| compound | space group | functional | formation energy from the elements [eV atom⁻¹] |
|---|---|---|---|
| monoclinic CsAuBr4O12 | C2, no. 5 | DFT (r2SCAN) | -0.04 |
| tetragonal TlNi5KS2 | P4/mmm, no. 123 | DFT-PBE | -0.23 |
| hexagonal CdHgO2 | P63/mmc, no. 194 | r²SCAN+rVV10 | -0.89 |
| tetragonal CuYAs2 | I4/mmm, no. 139 | DFT (r2SCAN) | -0.92 |
| orthorhombic Ir5Ac2B4 | Fmmm, no. 69 | DFT-PBE | -0.63 |
| orthorhombic OsScSi | Pnma, no. 62 | DFT (r2SCAN) | -0.83 |
| hexagonal NbNaO2 | P63/mmc, no. 194 | DFT (r2SCAN) | -2.47 |
| cubic Ru8Th5Y3 | Pm-3m, no. 221 | r²SCAN+rVV10 | -0.38 |